## cleavage by aqueous HCl of the Ge–N bond in a GeF₃-NHGe(OH)₃ cluster modeling the oxidized surface of germanium nitride, 3 further explicit waters, etchant at 1 mol/L, its parts already together, an alternative to the lowest path found, associative path
PBE0-D3(BJ)/SMD//B3LYP-D4 results
remark: this method missed its lab check; rough, as a constrained structure stands in for a saddle
Gibbs free energy barrier at 25 °C (largest rise from the reactants or any preceding minimum): 45.8 kJ/mol

## the aqueous cleavage of the Ge-Si bond of GeH(SiH3)(OH)-SiH3 (a cluster model of SiGe) by NH2O⁻, 3 further explicit waters, etchant at 1 mol/L, direct path with no adduct
LC-ωPBE-D3(BJ)/SMD//B3LYP-D4 results
remark: this method missed its lab check; ωB97M-V's barriers for Ge and SiGe are far above those from measured etch rates
Gibbs free energy barrier at 25 °C (largest rise from the reactants or any preceding minimum): 98.8 kJ/mol
log10 of the pseudo-first-order Eyring rate constant per bond in s⁻¹ at 25 °C and 1 mol/L etchant: -4.5

## the aqueous oxidation of the Ge-Si bond of Ge(SiH3)2(OH)-SiH3 (a cluster model of SiGe) by H2O2 with HCl, 3 further explicit waters, etchant at 1 mol/L, its parts already together, an alternative to the lowest path found, multistep oxidation
LC-ωPBE-D3(BJ)/SMD//B3LYP-D4 results
remark: this method missed its lab check; ωB97M-V's barriers for Ge and SiGe are far above those from measured etch rates
Gibbs free energy barrier at 25 °C (largest rise from the reactants or any preceding minimum): 114.2 kJ/mol

## Si–N bond-breaking reaction of the SiCN model cluster Si(CH₃)₂(NH₂)-NHSiH₃ with HO₂⁻ (O–O bond retained) in water, 3 further explicit waters, etchant at 1 mol/L, associative path
r2SCAN-D4/SMD//B3LYP-D4 results
remark: this method missed its lab check; ωB97M-V's Si-N barriers are far below those from measured etch rates
Gibbs free energy barrier at 25 °C (largest rise from the reactants or any preceding minimum): 66.0 kJ/mol
log10 of the pseudo-first-order Eyring rate constant per bond in s⁻¹ at 25 °C and 1 mol/L etchant: 1.2

## wet-chemical oxidation of the Si-H bond in Si(OH)₃-H with an aqueous H₂SO₅ solution, 3 further explicit waters, etchant at 1 mol/L, its parts already together, multistep oxidation
PBE0-D3(BJ)/SMD//B3LYP-D4 results
remark: this method missed its lab check
Gibbs free energy barrier at 25 °C (largest rise from the reactants or any preceding minimum): 77.4 kJ/mol
log10 of the Eyring rate constant per bond (s⁻¹) at 25 °C and 1 M preassociated etchant: -0.8

## F⁻-induced scission of the Si-Br bond of the halogen-etched Si model cluster Si(SiH₃)₃-Br in water, no further explicit waters, etchant at 1 mol/L, direct path with no adduct
DLPNO-CCSD(T)/CBS//B3LYP-D4 plus ωB97M-V/SMD solvation results
remark: this method missed its lab check; rough, as its top isn't a saddle; with so few waters the barrier may be far off
Gibbs free energy barrier at 25 °C (largest rise from the reactants or any preceding minimum): 21.6 kJ/mol
log10 of the pseudo-first-order Eyring rate constant per bond in s⁻¹ at 25 °C and 1 mol/L etchant: 9.0

## the aqueous cleavage of the Mo-O bond of MoO2(OH)-OMoO2OH (a cluster model of MoO3) by H3PO4, no further explicit waters, etchant at 1 mol/L, a path on which the metal first binds the new group
r2SCAN-D4/SMD//B3LYP-D4 results
remark: this method missed its lab check; the metal has fewer neighbors than in many solids, so may react far more easily than its film; the metal may hold too few waters; ωB97M-V's barriers on metals are below measured ones; forms with a further bridge, which can be much lower, were left out
Gibbs free energy barrier at 25 °C (largest rise from the reactants or any preceding minimum): 35.0 kJ/mol
log10 of the pseudo-first-order Eyring rate constant per bond in s⁻¹ at 25 °C and 1 mol/L etchant: 6.7

## aqueous-phase Si–Si bond scission in the Si(SiH₃)₂F-SiH₃ cluster model of Si through acid hydrolysis by H₃O⁺, 3 further explicit waters, etchant at 1 mol/L, a second alternative to the lowest path found, associative path
PBE0-D3(BJ)/SMD//B3LYP-D4 results
remark: this method missed its lab check; probably too high, as the hydronium must stay beside the bond
Gibbs free energy barrier at 25 °C (largest rise from the reactants or any preceding minimum): 169.4 kJ/mol

## solution-phase (water) cleavage of Si-H in cluster SiH₂(CH₃)-H representing H-rich SiC or SiCO, by OH⁻, 3 further explicit waters, etchant at 1 mol/L, associative path
ωB97M-V/C-PCM//B3LYP-D4 results
remark: this method missed its lab check
Gibbs free energy barrier at 25 °C (largest rise from the reactants or any preceding minimum): 61.3 kJ/mol
log10 of the pseudo-first-order Eyring rate constant per bond in s⁻¹ at 25 °C and 1 mol/L etchant: 2.1

## scission of the silicon–oxygen bond of Si(OH)₃-OB(OH)₂, a cluster model of borosilicate glass, by HF₂⁻ accompanied by NH₄⁺ in water, 3 further explicit waters, etchant at 1 mol/L, its parts already together, associative path
PBE0-D3(BJ)/SMD//B3LYP-D4 results
remark: this method missed its lab check
Gibbs free energy barrier at 25 °C (largest rise from the reactants or any preceding minimum): 40.3 kJ/mol
log10 of the Eyring rate constant per bond (s⁻¹) at 25 °C and 1 M preassociated etchant: 5.7

## HF₂⁻-induced rupture of the Ge–Ge bond in the model germanium cluster Ge(OH)₃-GeH₃ in water with NH₄⁺ present, 3 further explicit waters, etchant at 1 mol/L, its parts already together, associative path
ωB97M-V/C-PCM//B3LYP-D4 results
remark: this method missed its lab check; ωB97M-V's barriers for Ge and SiGe are far above those from measured etch rates
Gibbs free energy barrier at 25 °C (largest rise from the reactants or any preceding minimum): 139.4 kJ/mol
log10 of the Eyring rate constant per bond (s⁻¹) at 25 °C and 1 M preassociated etchant: -11.6

## aqueous OH⁻ cleaving the Si-Si bond of Si(OH)₃-SiH₂PH₂ (phosphorus-doped Si, cluster model), 3 further explicit waters, etchant at 1 mol/L, associative path
LC-ωPBE-D3(BJ)/SMD//B3LYP-D4 results
remark: this method missed its lab check
Gibbs free energy barrier at 25 °C (largest rise from the reactants or any preceding minimum): 55.4 kJ/mol
log10 of the pseudo-first-order Eyring rate constant per bond in s⁻¹ at 25 °C and 1 mol/L etchant: 3.1

## aqueous Si-N bond scission in Si(NH₂)(OH)₂-N(SiH₃)₂ (a cluster representing silicon nitride) by H₃PO₄ in the presence of H₃O⁺, 3 further explicit waters, etchant at 1 mol/L, its parts already together, associative path
r2SCAN-D4/SMD//B3LYP-D4 results
remark: this method missed its lab check; probably overstates the barrier, as another protonated group would leave first; ωB97M-V's Si-N barriers are far below those from measured etch rates
Gibbs free energy barrier at 25 °C (largest rise from the reactants or any preceding minimum): 32.7 kJ/mol
log10 of the Eyring rate constant per bond (s⁻¹) at 25 °C and 1 M preassociated etchant: 7.1

## aqueous oxidation of an edge SiHF-Si linkage in an H-terminated 10-atom Si cluster that represents the (100) surface, by peracetic acid in the presence of HF, 3 further explicit waters, etchant at 1 mol/L, its parts already together, an alternative to the lowest path found, one-step oxidation
ωB97M-V/C-PCM//B3LYP-D4 results
remark: this method missed its lab check
Gibbs free energy barrier at 25 °C (largest rise from the reactants or any preceding minimum): 91.5 kJ/mol

## the aqueous cleavage of the Si-O bond of SiF3-OSiH3 (a cluster model of SiO2) by HF2⁻, 4 further explicit waters, etchant at 1 mol/L, associative path
PBE0-D3(BJ)/SMD//B3LYP-D4 results
remark: this method missed its lab check
Δ‡G at 25 °C (greatest increase from the reactants or any preceding local minimum, counting those off the path): 31.2 kJ/mol
log10 of the pseudo-first-order Eyring rate constant per bond in s⁻¹ at 25 °C and 1 mol/L etchant: 7.3

## Si(OSiH₃)(OH)₂–OH + H2O (aqueous Si–O cleavage, SiO₂ cluster model), 3 further explicit waters, in pure water, associative path
ωB97M-V/C-PCM//B3LYP-D4 results
remark: this method missed its lab check
Gibbs free energy barrier at 25 °C (largest rise from the reactants or any preceding minimum): 92.1 kJ/mol
log10(k_Eyring/s⁻¹) per bond at 25 °C in pure water: -3.3

## the aqueous cleavage of the Ge-Ge bond of GeH(GeH3)2-GeH3 (a cluster model of germanium) by HF2⁻ with NH4⁺, 3 further explicit waters, etchant at 1 mol/L, its parts already together, direct path with no adduct
LC-ωPBE-D3(BJ)/SMD//B3LYP-D4 results
remark: this method missed its lab check; rough, as its top isn't a saddle; ωB97M-V's barriers for Ge and SiGe are far above those from measured etch rates
Gibbs free energy barrier at 25 °C (largest rise from the reactants or any preceding minimum): 174.5 kJ/mol
log10 of the Eyring rate constant per bond (s⁻¹) at 25 °C and 1 M preassociated etchant: -17.8

## aqueous Si-N bond scission in SiF₃-NHSiF₃ (a cluster representing silicon nitride) by HF in the presence of H₃O⁺, 3 further explicit waters, etchant at 1 mol/L, its parts already together, associative path
ωB97M-V/SMD//B3LYP-D4 results
remark: this method missed its lab check; rough, as its top isn't a saddle; ωB97M-V's Si-N barriers are far below those from measured etch rates
Gibbs free energy barrier at 25 °C (largest rise from the reactants or any preceding minimum): 28.8 kJ/mol
log10 of the Eyring rate constant per bond (s⁻¹) at 25 °C and 1 M preassociated etchant: 7.7

## oxidative attack of H₂SO₅ on the Si–Si bond of SiH₂F–SiH₃ (a cluster representing silicon) in water, 3 further explicit waters, etchant at 1 mol/L, its parts already together, multistep oxidation
ωB97M-V/SMD//B3LYP-D4 results
remark: this method missed its lab check
Gibbs free energy barrier at 25 °C (largest rise from the reactants or any preceding minimum): 91.7 kJ/mol
log10 of the Eyring rate constant per bond (s⁻¹) at 25 °C and 1 M preassociated etchant: -3.3

## Si-C bond breaking by acid hydrolysis (H₃O⁺, aqueous) in the Si(CH₃)(OH)₂-CH₃ cluster model of a low-dielectric-constant organosilicate, 3 further explicit waters, etchant at 1 mol/L, an alternative to the lowest path found, direct path with no adduct
LC-ωPBE-D3(BJ)/SMD//B3LYP-D4 results
remark: this method missed its lab check; probably too high, as the hydronium must stay beside the bond
Gibbs free energy barrier at 25 °C (largest rise from the reactants or any preceding minimum): 175.5 kJ/mol

## HCl-mediated aqueous cleavage of the Hf-O bond, doped/mixed HfO₂ cluster model Hf(OH)₃-OTi(OH)₃, 3 further explicit waters, etchant at 1 mol/L, its parts already together, a path on which the metal first binds the new group
LC-ωPBE-D3(BJ)/SMD//B3LYP-D4 results
remark: this method missed its lab check; the metal has fewer neighbors than in many solids, so may react far more easily than its film; the metal may hold too few waters; ωB97M-V's barriers on metals are below measured ones; forms with a further bridge, which can be much lower, were left out
Gibbs free energy barrier at 25 °C (largest rise from the reactants or any preceding minimum): 68.4 kJ/mol
log10 of the Eyring rate constant per bond (s⁻¹) at 25 °C and 1 M preassociated etchant: 0.8

## acid hydrolysis of the Ga–N bond in the GaN cluster model Ga(OH)F(H₂O)-NHGa(OH)₂(H₂O) by aqueous H₃O⁺, 3 further explicit waters, etchant at 1 mol/L, hydrolysis
PBE0-D3(BJ)/SMD//B3LYP-D4 results
remark: this method missed its lab check; the metal has fewer neighbors than in many solids, so may react far more easily than its film; the metal may hold too few waters; ωB97M-V's barriers on metals are below measured ones; forms with a further bridge, which can be much lower, were left out
Gibbs free energy barrier at 25 °C (largest rise from the reactants or any preceding minimum): 61.0 kJ/mol
log10 of the pseudo-first-order Eyring rate constant per bond in s⁻¹ at 25 °C and 1 mol/L etchant: 2.1

## H₂O₂-mediated cleavage of the Hf–N bond in aqueous solution (O–O bond preserved, oxidised hafnium nitride surface modelled as a Hf(OH)₃-NHHf(OH)₃ cluster), 3 further explicit waters, etchant at 1 mol/L, a path on which the metal first binds the new group
LC-ωPBE-D3(BJ)/SMD//B3LYP-D4 results
remark: this method missed its lab check; the metal has fewer neighbors than in many solids, so may react far more easily than its film; the metal may hold too few waters; ωB97M-V's barriers on metals are below measured ones; forms with a further bridge, which can be much lower, were left out
Gibbs free energy barrier at 25 °C (largest rise from the reactants or any preceding minimum): 71.4 kJ/mol
log10 of the pseudo-first-order Eyring rate constant per bond in s⁻¹ at 25 °C and 1 mol/L etchant: 0.3

## aqueous-phase reaction of Si(OH)₃-OH with F⁻ that breaks the Si–O bond, 6 further explicit waters, etchant at 1 mol/L, associative path
LC-ωPBE-D3(BJ)/SMD//B3LYP-D4 results
remark: this method missed its lab check
Gibbs free energy barrier at 25 °C (largest rise from the reactants or any preceding minimum): 69.9 kJ/mol
log10 of the pseudo-first-order Eyring rate constant per bond in s⁻¹ at 25 °C and 1 mol/L etchant: 0.6

## Si–N bond cleavage by F⁻ in the silicon nitride cluster model Si(OH)₃-NHSiH₃ in aqueous solution, 6 further explicit waters, etchant at 1 mol/L, associative path
PBE0-D3(BJ)/SMD//B3LYP-D4 results
remark: this method missed its lab check; ωB97M-V's Si-N barriers are far below those from measured etch rates
Gibbs free energy barrier at 25 °C (largest rise from the reactants or any preceding minimum): 43.4 kJ/mol
log10 of the pseudo-first-order Eyring rate constant per bond in s⁻¹ at 25 °C and 1 mol/L etchant: 5.2

## aqueous oxidation of the Si-As bond of SiF3-AsH2 (a cluster model of arsenic-doped silicon) by peracetic acid, 3 further explicit waters, etchant at 1 mol/L, multistep oxidation
LC-ωPBE-D3(BJ)/SMD//B3LYP-D4 results
remark: this method missed its lab check
Gibbs free energy barrier at 25 °C (largest rise from the reactants or any preceding minimum): 84.5 kJ/mol
log10 of the pseudo-first-order Eyring rate constant per bond in s⁻¹ at 25 °C and 1 mol/L etchant: -2.0

## rupture of the silicon–oxygen bond of the low-k organosilicate model compound Si(CH₃)(OH)₂-OSiH₃ by HF in an aqueous medium, 6 further explicit waters, etchant at 1 mol/L, associative path
ωB97M-V/SMD//B3LYP-D4 results
remark: this method missed its lab check
Gibbs free energy barrier at 25 °C (largest rise from the reactants or any preceding minimum): 62.3 kJ/mol
log10 of the pseudo-first-order Eyring rate constant per bond in s⁻¹ at 25 °C and 1 mol/L etchant: 1.9
log_10 of the second-order transition-state theory rate constant per bond in M⁻¹ s⁻¹ (25 °C, dilute limit): 1.9

## the aqueous cleavage of the W-N bond of WO2(OH)-NHWO2OH (a cluster model of the oxidised surface of a nitride of W) by HF, 3 further explicit waters, etchant at 1 mol/L, a path on which the metal first binds the new group
ωB97M-V/SMD//B3LYP-D4 results
remark: this method missed its lab check; the metal has fewer neighbors than in many solids, so may react far more easily than its film; the metal may hold too few waters; ωB97M-V's barriers on metals are below measured ones; forms with a further bridge, which can be much lower, were left out
Gibbs free energy barrier at 25 °C (largest rise from the reactants or any preceding minimum): 8.0 kJ/mol
log10 of the pseudo-first-order Eyring rate constant per bond in s⁻¹ at 25 °C and 1 mol/L etchant: 11.4

## cleavage of the Si–O bond by H₃PO₄ in water for the Si(OH)₃-OSiH₃ cluster model of SiO₂, no further explicit waters, etchant at 1 mol/L, associative path
ωB97M-V/SMD//B3LYP-D4 results
remark: this method missed its lab check
Gibbs free energy barrier at 25 °C (largest rise from the reactants or any preceding minimum): 78.6 kJ/mol
log10 of the pseudo-first-order Eyring rate constant per bond in s⁻¹ at 25 °C and 1 mol/L etchant: -1.0
log_10 of the second-order transition-state theory rate constant per bond in M⁻¹ s⁻¹ (25 °C, dilute limit): -1.0

## H₂O₂/HF oxidation of the Si-Si bond in SiH(OSiH₃)(SiH₃)-SiH₃, a cluster model of the native oxide on silicon, in water, 3 further explicit waters, etchant at 1 mol/L, its parts already together, an alternative to the lowest path found, one-step oxidation
LC-ωPBE-D3(BJ)/SMD//B3LYP-D4 results
remark: this method missed its lab check
Gibbs free energy barrier at 25 °C (largest rise from the reactants or any preceding minimum): 126.2 kJ/mol

## Si–H bond of SiH₂(GeH₃)–H, a SiGe cluster model, cleaved by OH⁻ with N(CH₃)₄⁺ in water, 3 further explicit waters, etchant at 1 mol/L, its parts already together, associative path
PBE0-D3(BJ)/SMD//B3LYP-D4 results
remark: this method missed its lab check
Gibbs free energy barrier at 25 °C (largest rise from the reactants or any preceding minimum): 70.2 kJ/mol
log10 of the Eyring rate constant per bond (s⁻¹) at 25 °C and 1 M preassociated etchant: 0.5

## the aqueous cleavage of the Zr-N bond of Zr(OH)3-NH2 (a cluster model of the oxidised surface of a nitride of Zr) by H3PO4, 3 further explicit waters, etchant at 1 mol/L, an alternative to the lowest path found, a path on which the metal first binds the new group
ωB97M-V/C-PCM//B3LYP-D4 results
remark: this method missed its lab check; the metal has fewer neighbors than in many solids, so may react far more easily than its film; the metal may hold too few waters; ωB97M-V's barriers on metals are below measured ones
Gibbs free energy barrier at 25 °C (largest rise from the reactants or any preceding minimum): 76.7 kJ/mol